Simulation summary

[PBEsol on HSE06 geometries] baddeleyite-type HfO2, Nb–vacancy defect pair (Nb_Hf–v_O), charge -3, spin 1, on the O site with 3 Hf at a mean 2.08 Å, about C1 symmetry, nucleus: O with 3 Hf at 2.04 to 2.24 Å and 1 Nb at 2.23 Å, 2.23 Å from the atom with the most spin (remark: the ground state is unsure): isotropic hyperfine parameter a for ¹⁷O = 0.39 MHz, electron–nuclear dipolar coupling constant T for ¹⁷O (A∥ = A_iso + 2T) = -2.48 MHz, ¹⁷O CQ = -1.35 MHz, spin density integrated over the atom's Voronoi cell = 0.083 electrons
[DD-PBE0 on HSE06 geometries] rutile SnO2 (space group P42/mnm), Ru substituting for Sn (Ru_Sn), charge +1, spin 3/2, about D2h symmetry, nucleus: O with 1 Ru at 1.98 Å and 2 Sn at 2.11 Å, 1.98 Å from the atom with the most spin, mean of 2 alike: isotropic hyperfine parameter a for ¹⁷O = -1.66 MHz, electron–nuclear dipolar coupling constant T for ¹⁷O (A∥ = A_iso + 2T) = -4.02 MHz, ¹⁷O CQ = 6.45 MHz, spin density integrated over the atom's Voronoi cell = 0.092 electrons
[DD-PBE0 on HSE06 geometries] monoclinic ZrO2 (space group P21/c), C on O's site next to Nb on Zr's site, charge 0, spin 1/2, on the O site with 4 Zr at a mean 2.21 Å, about C1 symmetry, nucleus: O with 1 Nb at 2.03 Å and 2 Zr at 2.10 to 2.16 Å, 2.74 Å from the atom with the most spin (remark: this charge is never the stable one): isotropic hyperfine parameter a for ¹⁷O = -6.57 MHz, electron–nuclear dipolar coupling constant T for ¹⁷O (A∥ = A_iso + 2T) = -2.88 MHz, ¹⁷O CQ = -1.65 MHz, spin density integrated over the atom's Voronoi cell = 0.016 electrons
[DD-PBE0 on HSE06 geometries] alpha-Al2O3, Zn–H defect pair (Zn_Al–H_i), charge +1, spin 1/2, about C1 symmetry, nucleus: O with 3 Al at 1.87 to 1.90 Å and 1 Zn at 2.23 Å, 2.63 Å from the atom with the most spin: isotropic hyperfine parameter a for ¹⁷O = -7.11 MHz, electron–nuclear dipolar coupling constant T for ¹⁷O (A∥ = A_iso + 2T) = -5.93 MHz, ¹⁷O CQ = 2.90 MHz, spin density integrated over the atom's Voronoi cell = 0.032 electrons
[r2SCAN on HSE06 geometries] ordered Hf0.5Zr0.5O2 (space group Pc), Si–O defect pair (Si_Hf–O_i), polar orthorhombic phase, Hf and Zr in alternate (001) planes, charge +1, spin 1/2, about C1 symmetry, nucleus: O with 1 O at 1.31 Å, 1 Hf at 2.28 Å and 1 Zr at 2.31 Å, 1.31 Å from the atom with the most spin (remark: this charge is never the stable one; in a test radical the isotropic part was over 25% off the all-electron value): isotropic hyperfine parameter a for ¹⁷O = -39.2 MHz, electron–nuclear dipolar coupling constant T for ¹⁷O (A∥ = A_iso + 2T) = -54.3 MHz
[HSE06] MgO, F–vacancy defect pair (F_O–v_Mg), charge +2, spin 3/2, about C2v symmetry, nucleus: O with 6 Mg at 2.04 to 2.14 Å, 2.95 Å from the atom with the most spin, mean of 2 alike (remark: HSE06, which gave the structure, may spread the hole too far): isotropic hyperfine parameter a for ¹⁷O = -0.58 MHz, electron–nuclear dipolar coupling constant T for ¹⁷O (A∥ = A_iso + 2T) = -1.79 MHz, ¹⁷O CQ = -0.71 MHz, asymmetry parameter η = 0.50, spin density integrated over the atom's Voronoi cell = 0.029 electrons, site-projected net spin of s character (PAW sphere) = 0.001 electrons
[PBEsol on HSE06 geometries] anatase TiO2, Cr substituting for Ti (Cr_Ti), charge +2, spin 1, about Cs symmetry, nucleus: O with 2 Ti at 1.92 to 1.94 Å and 1 Cr at 2.06 Å, 2.06 Å from the atom with the most spin (remark: a lower, rearranged state exists; the ground state is unsure; not a gapped ground state in this method): isotropic hyperfine parameter a for ¹⁷O = 0.61 MHz, electron–nuclear dipolar coupling constant T for ¹⁷O (A∥ = A_iso + 2T) = -3.32 MHz, ¹⁷O CQ = 1.73 MHz, spin density integrated over the atom's Voronoi cell = 0.035 electrons
[r2SCAN on HSE06 geometries] α-quartz SiO2, Hf–N defect pair (Hf_Si–N_O), charge +1, spin 1, about C1 symmetry, nucleus: O with 1 Si at 1.61 Å and 1 Hf at 1.91 Å, 2.78 Å from the atom with the most spin (remark: in a test radical the isotropic part was over 25% off the all-electron value): isotropic hyperfine parameter a for ¹⁷O = -5.85 MHz, electron–nuclear dipolar coupling constant T for ¹⁷O (A∥ = A_iso + 2T) = -2.22 MHz
[DD-PBE0 on HSE06 geometries] monoclinic Ga2O3, Be–Be defect pair (Be_Ga–Be_Ga), charge -1, spin 1/2, on the Ga site with 4 O at a mean 1.84 Å and the Ga site with 4 O at a mean 1.84 Å, about Cs symmetry, nucleus: O with 1 Be at 1.64 Å and 2 Ga at 1.90 to 1.93 Å, 2.7 Å from the atom with the most spin, mean of 2 alike: isotropic hyperfine parameter a for ¹⁷O = -2.57 MHz, electron–nuclear dipolar coupling constant T for ¹⁷O (A∥ = A_iso + 2T) = -3.81 MHz, ¹⁷O CQ = 4.83 MHz, spin density integrated over the atom's Voronoi cell = 0.019 electrons
[DD-PBE0 on HSE06 geometries] cubic Y2O3 (space group Ia-3), Co on Y's site, charge +2, spin 3, on the Y site with 6 O at a mean 2.28 Å, about C1 symmetry, nucleus: O with 1 Co at 1.84 Å and 3 Y at 2.45 to 2.64 Å, 1.84 Å from the atom with the most spin (remark: a lower, rearranged state exists): isotropic hyperfine parameter a for ¹⁷O = -14.3 MHz, electron–nuclear dipolar coupling constant T for ¹⁷O (A∥ = A_iso + 2T) = 2.46 MHz, ¹⁷O CQ = -2.97 MHz, spin density integrated over the atom's Voronoi cell = 0.489 electrons
[HSE06] HfSiO4 (space group I41/amd), vacancy of Si, charge +2, spin 2, about Cs symmetry, nucleus: O with 2 Hf at 2.08 to 2.13 Å and 1 O at 2.20 Å, with the most spin (remark: a lower, rearranged state exists; the state is in doubt): isotropic hyperfine parameter a for ¹⁷O = -13.5 MHz, electron–nuclear dipolar coupling constant T for ¹⁷O (A∥ = A_iso + 2T) = -32.2 MHz, ¹⁷O CQ = -15.0 MHz, asymmetry parameter η = 0.33, spin density integrated over the atom's Voronoi cell = 0.868 electrons, site-projected net spin of s character (PAW sphere) = 0.013 electrons
[PBEsol on HSE06 geometries] rutile GeO2 (space group P42/mnm), Y substituting for Ge (Y_Ge), charge +1, spin 1, about C2v symmetry, nucleus: O with 3 Ge at 1.88 to 1.92 Å, 2.59 Å from the atom with the most spin, mean of 4 alike (remark: not a gapped ground state in this method): isotropic hyperfine parameter a for ¹⁷O = -2.10 MHz, electron–nuclear dipolar coupling constant T for ¹⁷O (A∥ = A_iso + 2T) = -5.15 MHz, ¹⁷O CQ = 6.69 MHz, spin density integrated over the atom's Voronoi cell = 0.064 electrons